We ran PBE on Gd3MoO6 (R-3, no. 148) and found that its magnetic moment is 1.80 μB/atom. When NdSe2Tl (R-3m, no. 166) is calculated with HSE06+D3 (remark: 4f moments left out), the magnetic moment is 0.00 μB/atom. When K4P2PdS8 (P-1, no. 2) is calculated with r2SCAN+rVV10, the magnetic moment is 0.00 μB/atom. We ran rev-vdW-DF2 on rubidium perchlorate (Cmcm, no. 63) and found that its magnetic moment is 0.00 μB/atom. When Br6Hf3Se4Tl2 (P-3, no. 147) is calculated with r2SCAN+rVV10, the magnetic moment is 0.00 μB/atom. When Cr2Fe2O11Tl2 (R3m, no. 160) is calculated with r2SCAN+U, the magnetic moment is 0.00 μB/atom. When cesium pentafluoroaluminate (P4/mmm, no. 123) is calculated with PBEsol, the magnetic moment is 0.00 μB/atom. We ran r2SCAN on AcHfO6Ta (P312, no. 149) and found that its magnetic moment is 0.00 μB/atom. We ran PBE on sodium sulfate (I-42d, no. 122) and found that its magnetic moment is 0.00 μB/atom. We ran r2SCANh on ilmenite cadmium titanate and found that its magnetic moment is 0.00 μB/atom. When KMnAlH7 (Cmme) is calculated with PBE, the magnetic moment is 0.00 μB/atom. We ran r2SCAN+rVV10 on Po4TaTl3 (I-43m, no. 217) and found that its magnetic moment is 0.00 μB/atom. When BaCuSe3Sm (Cmcm, no. 63) is calculated with PBE (remark: 4f moments left out), the magnetic moment is 0.00 μB/atom. When sodium manganese silicate (Pc, no. 7) is calculated with PBE, the magnetic moment is 0.00 μB/atom. When Co2FeNb (Fm-3m, no. 225) is calculated with r2SCAN, the magnetic moment is 1.61 μB/atom. When CoF6KPd (P1, no. 1) is calculated with r2SCAN+U, the magnetic moment is 0.00 μB/atom. We ran r2SCAN+rVV10 on PbMnO3 (Fd-3m) and found that its magnetic moment is 0.53 μB/atom. When BF6IPb2 (Cm, no. 8) is calculated with optB86b-vdW, the magnetic moment is 0.00 μB/atom. When SrZnAs2 (Imm2) is calculated with r2SCAN, the magnetic moment is 0.00 μB/atom. We ran r2SCAN on LaPtZn2 (Cmcm) and found that its magnetic moment is 0.00 μB/atom. When RbLaF4 (P4/mmm) is calculated with PBEsol, the magnetic moment is 0.00 μB/atom. When lithium thiophosphate (I-42m, no. 121) is calculated with r2SCAN, the magnetic moment is 0.00 μB/atom. When LuRbSe2 (P6_3/mmc, no. 194) is calculated with r2SCAN+rVV10, the magnetic moment is 0.00 μB/atom. We ran r2SCAN on CaCuNi4 (P-6m2, no. 187) and found that its magnetic moment is 0.30 μB/atom. When Ba2Mn2CuAlP4 (Pccm) is calculated with r2SCAN, the magnetic moment is 0.00 μB/atom. We ran r2SCAN+rVV10 on cubic CsHgCl3 (Pm-3m) and found that its magnetic moment is 0.00 μB/atom. We ran r2SCAN+U+rVV10 on BrCl2NiTl (I4/mcm, no. 140) and found that its magnetic moment is 0.00 μB/atom. We ran r2SCAN on CsYHgTe3 (Cmcm) and found that its magnetic moment is 0.00 μB/atom. We ran r2SCAN on Ir2La3Pt (R-3c, no. 167) and found that its magnetic moment is 0.00 μB/atom. We ran r2SCAN+rVV10 on CdCuH4O4 (P2_1, no. 4) and found that its magnetic moment is 0.00 μB/atom. When B2CaH2O5 (I-42m, no. 121) is calculated with r2SCAN, the magnetic moment is 0.00 μB/atom. When NaFeH3 (Pm-3m) is calculated with PBEsol, the magnetic moment is 0.36 μB/atom.